When interstitial Zr in diamond cubic Si (Fd-3m) (charge 0, spin 1, about C3v symmetry, nucleus: Si with 4 Si at 2.35 to 2.36 Å, 5.96 Å from the atom with the most spin, mean of 6 alike) is calculated with DD-PBE0 on HSE06 geometries (remark: the ground state is unsure; not fully relaxed; the isotropic part lacks core polarization), the ²⁹Si isotropic hyperfine coupling constant is -6.48 MHz and the silicon-29 dipolar hyperfine coupling constant (A∥ − A_iso)/2 is -0.42 MHz.
When carbon-site boron next to oxygen in an interstitial position in 4H-silicon carbide (4H polytype, charge 0, spin 1/2, on the hexagonal site of C, about Cs symmetry, nucleus: Si with 4 C at 1.88 to 1.89 Å, 4.66 Å from the atom with the most spin) is calculated with DD-PBE0 on HSE06 geometries (remark: this charge is never the stable one; the isotropic part lacks core polarization), the ²⁹Si isotropic hyperfine coupling constant is -34.5 MHz and the silicon-29 dipolar hyperfine coupling constant (A∥ − A_iso)/2 is -4.87 MHz.